crystal, symmetry, case, theory, remark, result
GeSiO4, "Cmmm, No. 65", biaxially strained by +3% in the (001) plane, DFT (PBEsol), -, cell length a 6.244 Å; lattice constant b 6.313 Å; c-axis length 2.742 Å; density ρ 5.061 g/cm3; mean NN distance 1.823 Å; shortest Ge–neighbor distance in the first coordination shell 1.856 Å
ZrN, P63/mmc, -, rev-vdW-DF2, doubtful, mean Fermi velocity ⟨vF⟩ 4.574 10⁵ m/s